Calculated properties

rhombohedral Ca$_2$ErUO$_6$ (R3, #146); HSE06 hybrid DFT (remark: 4f levels left out); calculated E$_{gap}$: 4.06 eV
rhombohedral Al$_2$Ti$_5$N$_3$ (R$\bar{3}$m, #166); r2SCAN meta-GGA; volume-normalised absorption cross-section of a small spherical particle in water over 400–700 nm: 15 μm²/μm³; volume-normalised absorption cross-section of a small spherical particle in water over 700–1350 nm: 4.5 μm²/μm³
Ba2Ag2ZnO2Se2 (Cmce); r2SCAN meta-GGA; C$_{11}$: 75.2 GPa; C$_{12}$: 36.6 GPa; C$_{13}$: 36.6 GPa; C$_{22}$: 115 GPa; C$_{23}$: 32.2 GPa; C$_{33}$: 115 GPa
NaLi3(NO3)4 (R32); r2SCAN meta-GGA; m$_h$ (∥ ab): 22 m₀
Ba5In (C2/m); r2SCAN meta-GGA; free-carrier plasma frequency: 1.56 eV; rms electron group velocity at E$_F$: 2.40 ×10⁵ m/s; ρλ: 52.5 ×10⁻¹⁶ Ω m²; lowest Drude plasma frequency: 1.03 eV; maximum plasma frequency: 2.12 eV; resistivity × MFP along the best axis: 31.9 ×10⁻¹⁶ Ω m²
monoclinic Ta$_4$Nb$_2$Ge$_3$C$_3$ (C2/c, #15); r2SCAN meta-GGA; mean Bader charge on tantalum atoms: 1.51 e; mean Bader charge on niobium atoms: 1.37 e; mean Bader charge on germanium atoms: -0.97 e; mean Bader charge on carbon atoms: -1.96 e
La2AlRhO6 (Fm-3m); r2SCAN meta-GGA; CBM effective mass: 0.82 m₀
rhombohedral Cu$_6$Au (R$\bar{3}$m, #166); r2SCAN meta-GGA; N(E$_F$) including spin-orbit coupling: 0.30 per eV per atom
triclinic C$_{10}$H$_7$CuN$_7$O (P$\bar{1}$, #2); HSE06 hybrid DFT; calculated direct gap E$_g$^dir: 3.80 eV
trigonal BiGaTeO$_6$ (P$\bar{3}$1c, #163); r2SCAN + spin-orbit coupling; spin-splitting energy ΔE (VB): 0.00 meV; α (VB spin splitting): 0.00 eV Å; conduction-band spin splitting: 0.00 meV; linear spin-splitting coefficient of the conduction band: 0.00 eV Å
cubic VNiRuAl (F$\bar{4}$3m, #216); r2SCAN meta-GGA; bare conduction-electron plasma energy E$_p$: 2.12 eV; energy of the lowest-lying plasmon: 17.22 eV; fraction of incident sunlight absorbed by an opaque specimen: 46 %; T$_{vis}$ of a 10 nm film: 21 %; average interband ε₂ between 800 and 2500 nm: 35
CaLaPdZn (Amm2); r2SCAN meta-GGA; shear modulus of elasticity: 13.7 GPa; elastic modulus (E): 37.6 GPa; Poisson's ratio: 0.37; crystal density: 5.66 g cm⁻³; bulk modulus −V(∂P/∂V): 47.9 GPa; Ranganathan–Ostoja-Starzewski anisotropy index: 2.1
orthorhombic RbTl$_2$SnBr$_5$ (Cmcm, #63); r2SCAN+rVV10; n(Rb 4p) per atom summed over filled states: 6.0; occupied Rb 4p band centre relative to the VBM: -10.65 eV; n(Tl 6s) per atom summed over filled states: 1.9; occupied Tl 6s band centre relative to the VBM: -4.69 eV; n(Tl 6p) per atom summed over filled states: 0.8; n(Sn 5s) per atom summed over filled states: 1.9
KCeUS4 (Imma); r2SCAN+rVV10; m$_e$*[001]: 4.0 m₀; electron effective mass along the a axis: 4.3 m₀; effective electron mass in the b direction: 4.7 m₀
tetragonal Cs$_4$PuS$_4$ (I$\bar{4}$2m, #121); r2SCAN+rVV10; first-neighbor distance r(Pu–S): 2.55 Å; first-neighbor distance r(Cs–S): 3.49 Å
orthorhombic InSn$_2$Se$_3$ (Immm, #71); r2SCAN+rVV10; first-neighbor distance r(In–Se): 2.95 Å; first-neighbor distance r(Sn–Se): 2.95 Å
trigonal BaIrTeO$_6$ (P312, #149); HSE06 hybrid DFT; largest magnitude of the magnetisation integrated over one Ir-centred atomic sphere: 0.48 Bohr magnetons; largest magnitude of the magnetisation integrated over one O-centred atomic sphere: 0.11 Bohr magnetons
Tl2CdGeBr6 (R3); HSE06 hybrid DFT; calculated direct gap E$_g$^dir: 3.00 eV; calculated band-gap energy (incl. SOC): 2.36 eV; calculated SOC-corrected minimum direct gap: 2.96 eV
hexagonal YPt$_6$B$_2$ (P6/mmm, #191); r2SCAN meta-GGA; average volume per atom: 16.4 Å3/atom
zircon-type PrVO$_4$; r2SCAN meta-GGA; average QTAIM atomic volume of Pr: 16.6 Å3; average QTAIM atomic volume of V: 7.5 Å3; average QTAIM atomic volume of O: 16.2 Å3
BaMgIn2Ga (I-4m2); r2SCAN meta-GGA; n(Ba 5p) per atom summed over filled states: 6.0; barium 5p band centre (filled states only, Fermi level at zero): -13.87 eV; n(In 5s) per atom summed over filled states: 1.3; indium 5s band centre (filled states only, Fermi level at zero): -5.70 eV; n(In 5p) per atom summed over filled states: 2.7; indium 5p band centre (filled states only, Fermi level at zero): -2.18 eV
ZrRhPdCu (F-43m); r2SCAN meta-GGA; absorptive part of the interband relative permittivity at 3 eV: 17; absorptive part of the interband relative permittivity at 5 eV: 8.9
rhombohedral La$_3$MgZn$_8$ (R3m, #160); r2SCAN meta-GGA; real part of the dielectric function at 633 nm: -16; imaginary part of the relative permittivity at 633 nm: 26
tetragonal Ba$_2$CdSi$_2$O$_7$ (P$\bar{4}$2$_1$m, #113); r2SCAN meta-GGA; electron effective mass in the ab plane: 0.45 m₀; m$_e$*[001]: 0.60 m₀